Computed values

Compound  Space group  Theory  Energy of mixing from Sb3Ga3P2As4 and Sb3Al3P2As4 in the Cm structure [meV/atom]
Sb3AlGa2P2As4  Cm  GGA-PBE  1.615